DFT results

bare TiN(100), reaction Ru(tmm)(CO)3 → Ru(tmm)(CO)2* + CO* (Ru(tmm)(CO)3 = tricarbonyl(trimethylenemethane)ruthenium) at a full inhibitor layer of isopropanol (bound by iPrOH → C3H7O* + ½ H2; 5.0 per nm²), less one molecule per cell,, 1.78 nm² cell, gas at 10 Pa
functional: transition-state theory on optB88-vdW//r²SCAN+rVV10
remark: not checked against measurements; from a constrained structure, not a true saddle; the top may be a constrained point on the way into the layer; with estimated vibrations
log10 of the reverse rate constant in s⁻¹ (250 °C): 7.3

amorphous HfO2 with 6.7 OH per nm², carrying the product of Ru(chd)(CO)3 → Ru(chd)(CO)2* + CO, reaction Ru(chd)(CO)2* + H2 → RuH(CO)2(chd·H)* (and then RuC8H10O2 leaves to the gas), 1.19 nm² cell, gas at 10 Pa
functional: transition-state theory on HSE06-D3(BJ)//r²SCAN+rVV10
remark: not checked against measurements; a higher saddle may lie on the way; a lower path may exist; an upper limit; one patch of a glass that a learned potential made
log10 of the net rate per site in s⁻¹, ignoring competing reactions (150 °C): -4.9
log10 of the net rate per site in s⁻¹, ignoring competing reactions (250 °C): -3.2
log10 of the net rate per site in s⁻¹, ignoring competing reactions (350 °C): -2.1
log10 of the net rate per site in s⁻¹, ignoring competing reactions (450 °C): -1.2

methylated a-SiO$_{2}$ representing SiOCH, with surface densities of 2.8 nm⁻² for Si-CH$_{3}$ and 1.4 nm⁻² for OH, reaction O-H* + TiI4 → O-TiI3* + HI at a full inhibitor layer of (dimethylamino)trimethylsilane (bound by SiMe3(NMe2) + H* → SiC3H9* + C2H7N; 0.7 per nm²), 1.45 nm² slab cell, gas phase at 10 Pa
functional: transition-state theory on optB88-vdW//r²SCAN+rVV10
remark: not checked against measurements; one patch of a glass that a learned potential made; the slab may have a lower form; with estimated vibrations
Arrhenius activation energy of the reaction from the adsorbed state (400 °C): 0.93 eV
log10 of the rate constant of the reaction from the adsorbed state in s⁻¹ (400 °C): 6.3
log10 of the reverse rate constant in s⁻¹ (400 °C): 8.7
Arrhenius activation energy of desorption of the gaseous product (400 °C): 0.37 eV
log10 of the rate constant of desorption of the gaseous product in s⁻¹ (400 °C): 11.3
log10 of the reaction probability per collision (400 °C): -6.0

bare tungsten(110), WF6 adsorbed on a full inhibitor layer of butanethiol (bound by BuSH → C4H9S* + ½ H2; 6.1 per nm²), less one molecule per cell,, surface cell area 1.48 nm²
functional: rev-vdW-DF2//r²SCAN+rVV10
remark: not checked against measurements; the inhibitors move aside, over an unknown barrier; the reference layer relaxed to a lower form
molecular adsorption energy (negative if bound): -1.42 eV

bare ruthenium(0001), reaction C3H8N* + H2O → NMe3 + OH* at a full inhibitor layer of trimethylamine (bound by NMe3 → C3H8N* + ½ H2; 3.2 per nm²), surface cell area 1.57 nm²
functional: optB88-vdW//r²SCAN+rVV10
remark: r2SCAN+rVV10 missed its lab check on layers' densities and losses
transition-state energy (relative to the separated reactants): 0.41 eV
reaction energy (from the separated reactants to the adsorbed products): -0.49 eV
reaction energy (from the separated reactants to the separated products): 0.36 eV
reaction energy (from the separated reactants to the separated products, with the surface annealed): 0.10 eV
desorption energy of the gaseous product: 0.86 eV

bare copper(111), reaction Hf(OiPr)4 → C12H27HfO4* + H* (by C-H scission; Hf(OiPr)4 = tetraisopropoxohafnium) at a full inhibitor layer of aniline (bound by aniline → C6H6N* + ½ H2; 5.4 per nm²), 1.48 nm² slab cell, gas phase at 10 Pa
functional: transition-state theory on r²SCAN+rVV10
remark: not checked against measurements; a higher saddle may lie on the way; a surface atom is drawn up, over an unknown barrier; an unconfirmed saddle; assumes that the H is carried off; the inhibitors move aside, over an unknown barrier; with estimated vibrations
log10 of the net rate per site in s⁻¹, ignoring competing reactions (150 °C): -25.1
log10 of the net rate per site in s⁻¹, ignoring competing reactions (250 °C): -21.0
log10 of the net rate per site in s⁻¹, ignoring competing reactions (350 °C): -18.2